First-principles data

clean Ru(0001) vs. amorphous HfO₂ with 6.7 OH/nm², initial uptake of tetrakis(dimethylamido)hafnium after the inhibitor benzaldehyde (100 Pa; a full layer wherever it stays), precursor pressure of 10 Pa / transition-state theory on r²SCAN+rVV10 (no better than guessing on published processes) (remark: this method missed its lab check on sticking probabilities; first steps on ideal surfaces, not a film's selectivity; one patch of a glass that a learned potential made; this approach missed its lab check on selectivity; uptake on Ru(0001) may be too high) / log10 of the Ru(0001)/HfO₂ uptake rate ratio at 150 °C -3.0 / log10 of the Ru(0001)/HfO₂ uptake rate ratio at 250 °C -4.4 / log10 of the Ru(0001)/HfO₂ uptake rate ratio at 350 °C -5.4